First-principles data

- Q³ α-cristobalite SiO2(101) surface (4.9 SiOH nm⁻²), band of the O-C stretch of CH3 bonded to O (mixed with the Hf-O stretch of O bonded to C and Hf; the highest in wavenumber of 3 such; one mode per cell) at the reacting site before the step O-Hf(OMe)3* + H2O → O-Hf(OH)(OMe)2* + MeOH (earlier: Hf(OMe)4 monomer binds at O-H and loses OMe as MeOH), 1.6 nm² cell: rev-vdW-DF2 (remark: such values missed their lab check in r2SCAN+rVV10) harmonic wavenumber 1174 cm-1
- Si(100)-(2×1), with one NH2 and one H on each dimer, and every NH2 on the same side of the row, band of the symmetric N-H stretch of NH2 bonded to Si (2 modes per cell) at the reacting site before the step N-H* + Hf(NEtMe)4 → N-Hf(NEtMe)3* + HNEtMe, 1.2 nm² cell: rev-vdW-DF2 harmonic wavenumber (intensity-weighted mean) 3368 cm-1